Calculated properties

AlLa2O6Ru (P4/mmm)
functional: DFT-HSE06
magnetic moment per atom: 0.10 μB/atom

Mn3Na2O7 (P-1)
functional: DFT-r2SCAN
magnetic moment per atom: 0.75 μB/atom

MnCoOS (Cm), +2% uniaxial strain along [010], other dimensions held
functional: DFT-PBE
magnetic moment per atom: 0.00 μB/atom

CrIn2NiO6 (P2_1/c)
functional: PBE+U
magnetic moment per atom: 0.40 μB/atom

γ-HMnO2 (P21/c)
functional: WC
magnetic moment per atom: 0.00 μB/atom

S2Se2SnV (P3m1), biaxially strained by +1.6% in the (0001) plane
functional: PBE+D3(BJ)
magnetic moment per atom: 0.18 μB/atom

AgCs2O4V (Cmc2_1)
functional: PBE+U
magnetic moment per atom: 0.00 μB/atom

Co3Cu4Ga (P3m1)
functional: DFT-PBEsol
magnetic moment per atom: 0.59 μB/atom

As4CrRb7 (Pmn2_1)
functional: DFT-PBE
magnetic moment per atom: 0.08 μB/atom

spinel Cr2HgS4, -3% axial strain in the [001] direction
functional: DFT-PBEsol
magnetic moment per atom: 0.85 μB/atom
observed: unstrained Cr2HgS4 (spinel, Fd-3m): saturation moment per atom = 0.78 μB (in a saturating field, metamagnetic, spiral order in zero field)

L10 GaMn (P4/mmm), biaxially strained by +0.5% in the (001) plane
functional: DFT-PBE
magnetic moment per atom: 1.24 μB/atom

CsK3Cr2F12 (P-4m2)
functional: PBE+U
magnetic moment per atom: 0.22 μB/atom